DFT results

Compound & Symmetry & System & Theory & Result \\
\hline
ordered SnS0.5Se0.5 & Amm2 & nanosheet, number of layers: 2 & rev-vdW-DF2 & average nearest-neighbor distance ⟨d_NN⟩ 2.658 Å; out-of-plane distance between the outermost atoms 8.641 Å; mean interlayer distance 5.793 Å \\
B3N2As (100) & C2/m & d_slab = 5.4 Å & DFT-PBE & average nearest-neighbor distance ⟨d_NN⟩ 1.598 Å; height difference between the highest and lowest nuclei in the film 3.678 Å; closest atom–atom distance 1.464 Å \\